Simulation summary

r²SCAN predicts that Rb2PbF4 (Pbam) has an avg. Bader charge (Rb) of 0.90 e, an avg. Bader charge (Pb) of 1.56 e and an avg. Bader charge (F) of -0.84 e.
r2SCAN+rVV10 predicts that KGaTe3 (P1) has an avg. Bader charge (K) of 0.84 e, an avg. Bader charge (Ga) of 0.69 e and an avg. Bader charge (Te) of -0.51 e.